compound; space group; system; method; remark; result
gas-phase dissociative electron attachment e⁻ + MoO2Cl(NMe2) → MoO2Cl⁻ + NMe2; -; -; B2GP-PLYP-D3(BJ)//ωB97X-D3(BJ); "not checked against measurements; a ground state's spin is unsure"; thermochemical threshold at 0 K 1.61 eV
non-crystalline SiO2 with 4.1 surface OH groups per square nanometer; -; reaction O-H* + Si(nPr)(OMe)3 → O-Si(nPr)(OMe)2* + MeOH (Si(nPr)(OMe)3 = trimethoxy(propyl)silane), in-plane cell area 1.45 nm², pressure of the gas 10 Pa; transition-state theory on ωB97M-V//r2SCAN+rVV10; "r2SCAN+rVV10 missed its lab check on sticking probabilities; one patch of a glass that a learned potential made; the slab has a lower form"; "base-10 logarithm of the per-site net rate in s⁻¹ at 150 °C, assuming no competing reactions -5.0; base-10 logarithm of the per-site net rate in s⁻¹ at 250 °C, assuming no competing reactions -4.6; base-10 logarithm of the per-site net rate in s⁻¹ at 350 °C, assuming no competing reactions -4.6; base-10 logarithm of the per-site net rate in s⁻¹ at 450 °C, assuming no competing reactions -4.6"
free pair of neutral strontium and lanthanum atoms; -; lowest-energy state found, zero impact parameter, as a function of c.m. collision energy; scalar-relativistic r2SCAN; not checked against measurements; "distance of closest approach r_0 at E = 300 eV 0.969 Å; distance of closest approach r_0 at E = 1000 eV 0.702 Å; distance of closest approach r_0 at E = 3000 eV 0.4995 Å"
diamond cubic elemental silicon; -; substitutional chromium (CrSi), charge state 0, 2 unpaired spins; DFT-HSE06; from a small supercell, whose images affect the defect strongly; "chromium–silicon distance for the 4 closest silicon neighbors 2.43 Å; stretching force constant between chromium and each of its 4 nearest silicon atoms 6.7 eV/Å²"
tetragonal (P42/nmc) ZrO2 with Sn on 25% of the cation sites; -; stress-free, one quasi-random Zr24Sn8O64 cell; r2SCAN+rVV10; the tetragonal cell is distorted, and is tetragonal only on average; "effective CN of Sn 5.7; mean bond distance of Sn to its bonded neighbours 2.059 Å; effective CN of Zr 6.3; mean bond distance of Zr to its bonded neighbours 2.140 Å; effective CN of O 3.1; mean bond distance of O to its bonded neighbours 2.119 Å"
an adatom of Cl on free-standing monolayer 1T-HfS2; -; -; r2SCAN+rVV10; "one charge is never the lowest in HSE06 (negative U); such values missed their lab check"; "trap level E_t − E_v (1+/0) 0.92 eV; trap depth E_c − E_t (1+/0) 0.70 eV; CTL (+1/0) w.r.t. vacuum -5.79 eV; trap level E_t − E_v (0/1-) 0.25 eV; trap depth E_c − E_t (0/1-) 1.37 eV; CTL (0/-1) w.r.t. vacuum -6.46 eV"
electron-induced heterolytic cleavage RuH(CO) → Ru(CO)⁺ + H⁻ in the gas phase; -; -; PBE0-D3(BJ)//ωB97X-D3(BJ); not checked against measurements; thermochemical threshold at 0 K 9.71 eV
SiBCN (amorphous, 8 at% H, model formula Si28B24N54C8H10); -; reaction Si-N + H2 → Si-H + H-N of one molecule with one Si-N bond, for a single typical 1.74 Å bond, target Si 4-fold coordinated by N, leaving N attached to 1 B and 2 Si at 116° and 121° to the bond; PBE0-D3(BJ) on r2SCAN+rVV10 geometries; "the glass is a bond-switching model; this glass's gap and easiest reactions may be those of defects; the attacked bond doesn't fully break"; "calculated zone-centre energy gap of the cell at the reaction's saddle point 4.23 eV; calculated product-state energy gap of the cell at the Gamma point 4.17 eV"
gas-phase reaction of RhCl(PF3) with NH3 giving the oxidative-addition product RhH(NH2)Cl(PF3); -; -; ωB97M-V//ωB97X-D3(BJ); this method missed its lab check on activation energies; ΔH‡ (298 K, triplet path, vs. separated reactants) 106.6 kJ/mol
P/N co-substituted anatase TiO2 with 1 P on the Ti sublattice and 1 N on the O sublattice per 8 f.u.; -; lowest-energy configuration found, zero stress, space group P1, axes of the ideal anatase cell with a ≤ b; r2SCAN+rVV10; "this method missed its lab check; the cell is polar, so this may be a frozen ferroelectric's response"; "soft-mode frequency along the a axis 134 1/cm; soft-mode frequency along the b axis 101 1/cm; soft phonon frequency for polarization along c 324 1/cm; fractional soft-mode contribution to ε_ion along a 0.16; relative weight of the soft mode in the phonon part of the permittivity (E ∥ b) 0.13; proportion of the ionic dielectric response along c arising from the soft phonon 0.17"
nickel disilicide; Fm-3m, no. 225; freestanding 1.24-nm-thick (111)-oriented thin film, 12 atomic layers thick, terminated on each side by Si 0.78 Å above the next Ni plane before relaxation, ordered top-side O adsorption at 8×10¹⁴ atoms/cm², [10-1] transport at 300 K; DFT-r2SCAN; not checked against measurements; "ballistic electrical conductance per unit transverse length 6.54 G₀/nm; G_ballistic/A 0.407 ×10¹⁵ S/m²; specific ballistic conductance (G/A) divided by its bulk value 0.739; conductivity ratio σ/σ_bulk assuming equal, constant relaxation times 0.534; ballistic conductance normalized to the clean-film value in the same crystallographic direction 0.850"
O-site N with added F close to the a-Al2O3/a-InGaZnO4 interface; -; 0.2 Å into the a-InGaZnO4 from interface 1; HISS; "one site in one model; a metastable level in HSE06; the glass itself may hold the carrier; the same calculation in HSE06 missed its lab check"; "(0/-1) charge transition level above the a-InGaZnO4 VBM 3.16 eV; (-1/-2) charge transition level above the a-InGaZnO4 VBM 3.06 eV"